DFT results

wurtzite-phase Al0.75Sc0.25N in which arsenic occupies 4.17% of the anion positions, zero stress, one Al36Sc12N46As2 special quasirandom structure (SQS) | r2SCAN+rVV10 | effective coordination of Al atoms 3.8 | mean bond distance of Al to its bonded neighbours 1.905 Å | effective coordination of Sc atoms 3.9 | mean bond distance of Sc to its bonded neighbours 2.096 Å | effective coordination of N atoms 3.8 | mean bond distance of N to its bonded neighbours 1.934 Å
tetragonal (P42/nmc) ZrO2 with Al on 6.25% of the cation sites and compensating vacancies on 1.56% of the O sites, clamped to the polar phase's (111) plane at +1% biaxial strain, in its own lowest orientation, one quasi-random Zr30Al2O63 cell | r2SCAN+rVV10 | effective coordination of Al atoms 4.0 | mean bond distance of Al to its bonded neighbours 1.835 Å | effective coordination of Zr atoms 6.3 | mean bond distance of Zr to its bonded neighbours 2.141 Å | effective coordination of O atoms 3.0 | mean bond distance of O to its bonded neighbours 2.112 Å
ZrO2:Al,Ge (P21/c monoclinic), Al on 6.25% and Ge on 3.12% of cation sites, compensating vacancies on 1.56% of O sites, zero stress, one Zr29Al2GeO63 special quasirandom structure (SQS) | r2SCAN+rVV10 | effective coordination of Al atoms 5.1 | mean bond distance of Al to its bonded neighbours 1.910 Å | effective coordination of Zr atoms 6.5 | mean bond distance of Zr to its bonded neighbours 2.129 Å | effective coordination of Ge atoms 5.4 | mean bond distance of Ge to its bonded neighbours 1.903 Å
rock-salt AlN co-doped with 8.33 at.% Ca and 8.33 at.% Ge (cation basis), zero stress, one Al40Ca4Ge4N48 special quasirandom structure (SQS) | r2SCAN+rVV10 | effective coordination of Al atoms 5.8 | mean bond distance of Al to its bonded neighbours 2.039 Å | effective coordination of Ge atoms 5.8 | mean bond distance of Ge to its bonded neighbours 2.020 Å | effective coordination of Ca atoms 6.0 | mean bond distance of Ca to its bonded neighbours 2.232 Å
Ga-substituted AlN in the zinc blende structure, with a Ga cation site fraction of 66.7%, zero stress, one Ga32Al16N48 special quasirandom structure (SQS) | r2SCAN+rVV10 | effective coordination of Al atoms 4.0 | mean bond distance of Al to its bonded neighbours 1.891 Å | effective coordination of Ga atoms 4.0 | mean bond distance of Ga to its bonded neighbours 1.944 Å | effective coordination of N atoms 4.0 | mean bond distance of N to its bonded neighbours 1.924 Å
rock-salt AlN doped with 16.7 at.% Dy (cation basis), zero stress, one Al40Dy8N48 special quasirandom structure (SQS) | r2SCAN+rVV10 | effective coordination of Al atoms 5.4 | mean bond distance of Al to its bonded neighbours 2.046 Å | effective coordination of Dy atoms 5.8 | mean bond distance of Dy to its bonded neighbours 2.273 Å | effective coordination of N atoms 5.3 | mean bond distance of N to its bonded neighbours 2.069 Å
Gd-substituted wurtzite AlN (16.7% cation-site substitution), zero stress, one Al40Gd8N48 special quasirandom structure (SQS) | r2SCAN+rVV10 | effective coordination of Al atoms 4.0 | mean bond distance of Al to its bonded neighbours 1.909 Å | effective coordination of Gd atoms 4.0 | mean bond distance of Gd to its bonded neighbours 2.238 Å | effective coordination of N atoms 3.6 | mean bond distance of N to its bonded neighbours 1.924 Å
B-substituted wurtzite Al0.75Sc0.25N (8.33% cation-site substitution), (0001) film, +3% epitaxial strain, one Al32Sc12B4N48 SQS supercell | r2SCAN+rVV10 | effective coordination of Al atoms 3.9 | mean bond distance of Al to its bonded neighbours 1.917 Å | effective coordination of B atoms 2.9 | mean bond distance of B to its bonded neighbours 1.513 Å | effective coordination of Sc atoms 4.1 | mean bond distance of Sc to its bonded neighbours 2.107 Å
tetragonal ZrO2 (P42/nmc) whose cation sites are 6.25% Al and 6.25% Gd and whose O sites are 3.12% vacant for charge compensation, zero stress, one Zr28Al2Gd2O62 special quasirandom structure (SQS) | r2SCAN+rVV10 | effective coordination of Al atoms 4.0 | mean bond distance of Al to its bonded neighbours 1.836 Å | effective coordination of Zr atoms 6.7 | mean bond distance of Zr to its bonded neighbours 2.150 Å | effective coordination of Gd atoms 7.8 | mean bond distance of Gd to its bonded neighbours 2.363 Å
rock-salt Al0.75Sc0.25N doped with 8.33 at.% B (cation basis), zero stress, one Al32Sc12B4N48 special quasirandom structure (SQS) | r2SCAN+rVV10 | effective coordination of Al atoms 5.6 | mean bond distance of Al to its bonded neighbours 2.040 Å | effective coordination of Sc atoms 5.8 | mean bond distance of Sc to its bonded neighbours 2.161 Å | effective coordination of B atoms 3.0 | mean bond distance of B to its bonded neighbours 1.498 Å
wurtzite AlN with Zn on 8.33% of the cation sites and Zr on 8.33% of the cation sites, (0001) film at -2% biaxial strain, one quasi-random Al40Zn4Zr4N48 cell | r2SCAN+rVV10 | effective coordination of Al atoms 4.0 | mean bond distance of Al to its bonded neighbours 1.877 Å | effective coordination of Zn atoms 4.0 | mean bond distance of Zn to its bonded neighbours 2.014 Å | effective coordination of Zr atoms 4.0 | mean bond distance of Zr to its bonded neighbours 2.039 Å
aluminum-substituted HfO2 in the ferroelectric o-phase (Pca21) with a cation doping level of 12.5%, a compensating vacancy concentration of 3.12% of O sites and sequential dopant filling of adjacent (001) cation layers, Hf28Al4O62 supercell, zero stress | r2SCAN+rVV10 | effective coordination of Al atoms 4.5 | mean bond distance of Al to its bonded neighbours 1.849 Å | effective coordination of Hf atoms 6.5 | mean bond distance of Hf to its bonded neighbours 2.120 Å | effective coordination of O atoms 3.1 | mean bond distance of O to its bonded neighbours 2.077 Å
zinc blende AlN with Zn on 25% of the cation sites and Ti on 25% of the cation sites, stress-free, one quasi-random Al24Zn12Ti12N48 cell | r2SCAN+rVV10 | effective coordination of Al atoms 3.9 | mean bond distance of Al to its bonded neighbours 1.892 Å | effective coordination of Ti atoms 3.9 | mean bond distance of Ti to its bonded neighbours 1.919 Å | effective coordination of Zn atoms 3.9 | mean bond distance of Zn to its bonded neighbours 2.022 Å
B3-type AlN with cation-site occupancies of 6.25% Zn and 2.08% W, zero stress, one Al44Zn3WN48 special quasirandom structure (SQS) | r2SCAN+rVV10 | effective coordination of Al atoms 4.0 | mean bond distance of Al to its bonded neighbours 1.890 Å | effective coordination of Zn atoms 3.8 | mean bond distance of Zn to its bonded neighbours 2.012 Å | effective coordination of W atoms 4.0 | mean bond distance of W to its bonded neighbours 1.865 Å
wurtzite Al0.75Sc0.25N with Ga on 16.7% of the cation sites, (0001) film at 0% biaxial strain, one quasi-random Al28Sc12Ga8N48 cell | r2SCAN+rVV10 | effective coordination of Al atoms 4.0 | mean bond distance of Al to its bonded neighbours 1.901 Å | effective coordination of Ga atoms 4.0 | mean bond distance of Ga to its bonded neighbours 1.957 Å | effective coordination of Sc atoms 4.0 | mean bond distance of Sc to its bonded neighbours 2.073 Å
Lu-doped layered hexagonal Al0.67Sc0.33N (2.08% of cation sites, layers held flat), zero stress, one Al31Sc16LuN48 special quasirandom structure (SQS) | r2SCAN+rVV10 | effective coordination of Al atoms 4.6 | mean bond distance of Al to its bonded neighbours 1.980 Å | effective coordination of Sc atoms 4.8 | mean bond distance of Sc to its bonded neighbours 2.111 Å | effective coordination of Lu atoms 4.8 | mean bond distance of Lu to its bonded neighbours 2.174 Å